HSE06+D3(BJ) predicts that C18H10Cl2 [P-1] (at 4 GPa) (remark: doubtful) has an electron effective mass of 3.96 m_e.
GGA-PBEsol predicts that NiAlMo8Ti2 [P-1] has a volume per atom of 14.9 Å3/atom.
SevenNet-0 (machine-learned potential) gives RhIn2 [I4/mcm] an enthalpy of formation of -0.39 eV atom⁻¹.
GGA-PBEsol gives RbTiBr3 [P63/mmc] (-1.6% biaxial strain in the (11-20) plane) an electronic DOS in a window of about ±0.2 eV centered on the Fermi energy of 0.472 states/eV per atom, a largest single-site spin moment (m_max) of 1.014 μB, an E(ε) − E(0) of 2.149 meV per atom and an average in-plane stress (σxx + σyy)/2 (tensile > 0) of -0.716 GPa.
r²SCAN+SOC gives MnCrW2 [Fm-3m] (in the unit cell of Nb2CrMn) a magnetic moment of 0.45 μB/atom.
r²SCAN predicts that ordered La2Ni3AuSi0.5Ge3.5 [I-42m] (biaxially strained by +1% in the (001) plane) has a computed E_gap of 0.00 eV.
LDA gives Si7C5Ge2 [R3m] (P = 2 GPa) an electronic DOS in a window of about ±0.4 eV centered on the Fermi energy of 0.185 states/eV per atom.
r²SCAN predicts that Co2Ti3Si3 [Cmcm] (uniaxial strain ε = -1.2% along [010]) has an electronic DOS in a window of about ±0.4 eV centered on the Fermi energy of 0.741 states/eV per atom, an E(ε) − E(0) of 1.501 meV per atom and an axial stress under uniaxial loading (tensile positive) of -2.641 GPa.